DFT results

Q: What does r2SCAN+rVV10 give for ordered In₀.₅Ga₀.₅Cl₂ (space group Pnma, #62)?
A: The electron mass parallel to the b-axis is 0.66 m_e, the electron mass parallel to the c-axis is 2.2 m_e and the effective electron mass in the a direction is 3.8 m_e.